{"formula": "LuNi2Al3", "sg": "No. 191", "xc": "DFT (r2SCAN)", "lattice parameter a [angstrom]": 8.865, "unit-cell parameter c [angstrom]": 4.029, "measured": "a = 9, c = 4.032 Å (HoNi2.6Ga2.4 type)"}
{"formula": "H-terminated Si(001)-(2×1)", "case": "reaction PH3(g) + H* → PH2* + H2(g) (exchange with a surface group; the two bonds swap partners) at a surface Ge atom next to Ge, 2.36 nm² slab cell", "xc": "r2SCAN+rVV10", "remark": "not checked against measurements", "E_ads before reaction (negative = bound) [eV]": -0.19, "energy of the separated products relative to the separated reactants [eV]": -0.31, "E_rxn with the gaseous product still adsorbed, relative to the separated reactants [eV]": -0.34, "product desorption energy [eV]": 0.03}